Computed values

When the reaction [C6H5FN]* + HfCl4 → Cl* + [C6H5FN]HfCl3 at a full inhibitor layer of FC6H4NH2 (bound by FC6H4NH2 → C6H5NF* + ½ H2; 5.4 per nm²), less one molecule per cell, on bare Cu(111) (1.48 nm² cell, gas at 10 Pa) is calculated with transition-state theory on r²SCAN+rVV10 (remark: not checked against measurements; a lower path may exist; from a constrained structure, not a true saddle; the top may be a constrained point on the way into the layer; with estimated vibrations), the Arrhenius activation energy of the reaction from the adsorbed state (250 °C) is 1.24 eV, the log10 of the prefactor of the reaction from the adsorbed state in s⁻¹ (250 °C) is 13.5, the log10 of the rate constant of the reaction from the adsorbed state in s⁻¹ (250 °C) is 1.6 and the log10 of the reaction probability per collision (250 °C) is -11.3.
We ran transition-state theory on rev-vdW-DF2//r²SCAN+rVV10 on the reaction Ru(chd)(CO)3 → C9H7O3Ru* + H* (by C-H scission; Ru(chd)(CO)3 = tricarbonyl(1,3-cyclohexadiene)ruthenium) on bare Co(0001) (0.84 nm² cell, gas at 10 Pa) (remark: this method missed its lab check on sticking probabilities; a higher saddle may lie on the way; a lower path may exist; with estimated vibrations) and found that its Arrhenius activation energy of the reaction from the adsorbed state (250 °C) is 0.38 eV, its log10 of the rate constant of the reaction from the adsorbed state in s⁻¹ (250 °C) is 10.6, its log10 of the reverse rate constant in s⁻¹ (250 °C) is 10.2 and its log10 of the reaction probability per collision (250 °C) is 0.0.
We ran transition-state theory on rev-vdW-DF2//r²SCAN+rVV10 on the reaction Ru(EtCp)2 → C14H17Ru* + H* (by C-H scission; Ru(EtCp)2 = bis(ethylcyclopentadienyl)ruthenium) at a full inhibitor layer of (3-aminopropyl)triethoxysilane (bound by APTES → SiC9H22NO3* + ½ H2; 1.3 per nm²), less one molecule per cell, on Ru (0001), bare (1.57 nm² cell, gas at 10 Pa) (remark: not checked against measurements; a higher saddle may lie on the way; with estimated vibrations) and found that its Arrhenius activation energy of the reaction from the adsorbed state (250 °C) is 0.23 eV, its log10 of the rate constant of the reaction from the adsorbed state in s⁻¹ (250 °C) is 10.9, its log10 of the reverse rate constant in s⁻¹ (250 °C) is 7.7 and its log10 of the reaction probability per collision (250 °C) is 0.0.
When the reaction O-[C3H9Si]* + HfCl4 → O-HfCl3* + [C3H9Si]Cl at a full inhibitor layer of (dimethylamino)trimethylsilane (bound by SiMe3(NMe2) + H* → SiC3H9* + C2H7N; 3.0 per nm²) on hydroxylated monoclinic ZrO2(-111), with 4.5 bridging OH per nm² (1.33 nm² cell, gas at 10 Pa) is calculated with transition-state theory on r²SCAN+rVV10 (remark: not checked against measurements; from a constrained structure, not a true saddle; the top may be a constrained point on the way into the layer; with estimated vibrations), the Arrhenius activation energy of the reaction from the adsorbed state (250 °C) is 0.81 eV, the log10 of the prefactor of the reaction from the adsorbed state in s⁻¹ (250 °C) is 10.6, the log10 of the rate constant of the reaction from the adsorbed state in s⁻¹ (250 °C) is 2.8 and the log10 of the reaction probability per collision (250 °C) is -11.5.
We ran transition-state theory on ωB97M-V//r²SCAN+rVV10 on the reaction Ru(acac)2(CO)2 → Ru(acac)(CO)2* + acac* (Ru(acac)2(CO)2 = bis(acetylacetonato)dicarbonylruthenium) on a-TiO$_2$ with a surface OH coverage of 4.1 per nm² (1.46 nm² cell, gas at 10 Pa) (remark: r2SCAN+rVV10 missed its lab check on sticking probabilities; a lower, reacted state exists; one patch of a glass that a learned potential made; the saddle may be that of another motion) and found that its Arrhenius activation energy of the reaction from the adsorbed state (250 °C) is 0.59 eV, its log10 of the rate constant of the reaction from the adsorbed state in s⁻¹ (250 °C) is 7.6, its log10 of the reverse rate constant in s⁻¹ (250 °C) is 10.9 and its log10 of the forward rate per site in s⁻¹, ignoring the reverse reaction (250 °C) is 3.7.
We ran transition-state theory on optB88-vdW//r²SCAN+rVV10 on the reaction O-H* + Ru(EtCp)2 → O-Ru(EtCp)* + EtCpH (Ru(EtCp)2 = bis(ethylcyclopentadienyl)ruthenium) at a full inhibitor layer of (dimethylamino)dimethyl(3,3,3-trifluoropropyl)silane (bound by SiMe2(C2H4CF3)(NMe2) + H* → SiC5H10F3* + C2H7N; 2.1 per nm²) on a-SiO$_2$ with a surface OH coverage of 4.1 per nm² (1.45 nm² cell, gas at 10 Pa) (remark: not checked against measurements; an unconfirmed saddle; one patch of a glass that a learned potential made; the slab has a lower form; with estimated vibrations) and found that its Arrhenius activation energy of the reaction from the adsorbed state (250 °C) is 2.70 eV, its log10 of the rate constant of the reaction from the adsorbed state in s⁻¹ (250 °C) is -15.0, its log10 of the reverse rate constant in s⁻¹ (250 °C) is 6.0 and its log10 of the reaction probability per collision (250 °C) is -23.8.
When the reaction [C7H17NO2Si]H* + Hf(NMe2)4 → [C7H17NO2Si]Hf(NMe2)3* + HNMe2 (Hf(NMe2)4 = tetrakis(dimethylamido)hafnium) at a full inhibitor layer of (3-aminopropyl)triethoxysilane (bound by APTES + H* → SiC7H18NO2* + C2H6O; 1.7 per nm²) on a-HfO$_2$ with a surface OH coverage of 6.7 per nm² (1.19 nm² cell, gas at 10 Pa) is calculated with transition-state theory on r²SCAN+rVV10 (remark: not checked against measurements; one patch of a glass that a learned potential made; with estimated vibrations), the Arrhenius activation energy of the reaction from the adsorbed state (250 °C) is 0.61 eV, the log10 of the prefactor of the reaction from the adsorbed state in s⁻¹ (250 °C) is 12.1, the log10 of the rate constant of the reaction from the adsorbed state in s⁻¹ (250 °C) is 6.2 and the log10 of the reaction probability per collision (250 °C) is -6.4.
We ran transition-state theory on rev-vdW-DF2//r²SCAN+rVV10 on the reaction C2H5S* + H2 → C2H6S + H* at a full inhibitor layer of diethyl sulfide (bound by Et2S → C2H5S* + C2H5*; 2.2 per nm²) on bare TiN(100) slab (1.78 nm² cell, gas at 10 Pa) (remark: r2SCAN+rVV10 missed its lab check on layers' densities and losses) and found that its Arrhenius activation energy of the reaction from the adsorbed state (250 °C) is 0.50 eV, its log10 of the rate constant of the reaction from the adsorbed state in s⁻¹ (250 °C) is 7.2, its log10 of the reverse rate constant in s⁻¹ (250 °C) is 12.7, its Arrhenius activation energy of desorption of the gaseous product (250 °C) is 1.01 eV, its log10 of the rate constant of desorption of the gaseous product in s⁻¹ (250 °C) is 7.5 and its log10 of the reaction probability per collision (250 °C) is -13.1.
When the reaction N-H* + Cu(dmap)2 → N-Cu(dmap)* + Hdmap (Cu(dmap)2 = bis(1-dimethylamino-2-propoxo)copper) on amorphous Si3N4 with 4.3 NH2 and 4.3 NH per nm² (2.33 nm² cell, gas at 10 Pa) is calculated with transition-state theory on HSE06-D3(BJ)//r²SCAN+rVV10 (remark: r2SCAN+rVV10 missed its lab check on sticking probabilities; its edge-sharing tetrahedra may be unusually reactive; one patch of a glass that a learned potential made; the slab has a lower form), the Arrhenius activation energy of the reaction from the adsorbed state (250 °C) is 0.66 eV, the log10 of the rate constant of the reaction from the adsorbed state in s⁻¹ (250 °C) is 5.4, the log10 of the reverse rate constant in s⁻¹ (250 °C) is 10.8 and the log10 of the reaction probability per collision (250 °C) is -0.4.
When the reaction Ru(C6H6)(chd·H)* + H2 → Ru(chd·H)(H2)* + C6H6 on amorphous MoO3 with 4.1 OH per nm² (a model of molybdenum's native oxide), carrying the product of O-H* + Ru(C6H6)(chd) → O-Ru(C6H6)(chd·H)* (1.46 nm² cell, gas at 10 Pa) is calculated with transition-state theory on HSE06-D3(BJ)//r²SCAN+rVV10 (remark: not checked against measurements; a lower path may exist; from a constrained structure, not a true saddle; its electronic state is in doubt; one patch of a glass that a learned potential made; the precursor's own reaction is doubtful; with estimated vibrations), the Arrhenius activation energy of the reaction from the adsorbed state (250 °C) is 1.71 eV, the log10 of the rate constant of the reaction from the adsorbed state in s⁻¹ (250 °C) is -5.1 and the log10 of the reaction probability per collision (250 °C) is -18.1.
We ran transition-state theory on rev-vdW-DF2//r²SCAN+rVV10 on the reaction [C4H10O3Si]H* + HfCp(NMe2)3 → [C4H10O3Si]Hf(C5H5)(NMe2)2* + HNMe2 (HfCp(NMe2)3 = (cyclopentadienyl)tris(dimethylamido)hafnium) at a full inhibitor layer of butyltrihydroxysilane (bound by Si(nBu)(OH)3 → SiC4H11O3* + ½ H2; 5.4 per nm²), less one molecule per cell, on W (110), bare (1.48 nm² cell, gas at 10 Pa) (remark: not checked against measurements; an unconfirmed saddle; the reference layer relaxed to a lower form; with estimated vibrations) and found that its Arrhenius activation energy of the reaction from the adsorbed state (250 °C) is 1.50 eV, its log10 of the rate constant of the reaction from the adsorbed state in s⁻¹ (250 °C) is -6.2 and its log10 of the reaction probability per collision (250 °C) is -20.0.
We ran transition-state theory on optB88-vdW//r²SCAN+rVV10 on the reaction MoCl3(μ-O)* + H2 → MoHCl2(μ-O)* + HCl on Si(100)-(2×1), with one H on each dimer atom, carrying the product of MoOCl4 → MoOCl3* + Cl* (opening one of the surface's Si-Si bonds) (1.18 nm² cell, gas at 10 Pa) (remark: not checked against measurements; a lower path may exist; the precursor's own reaction is doubtful) and found that its Arrhenius activation energy of the reaction from the adsorbed state (250 °C) is 0.99 eV, its log10 of the rate constant of the reaction from the adsorbed state in s⁻¹ (250 °C) is 0.5 and its log10 of the reaction probability per collision (250 °C) is -12.3.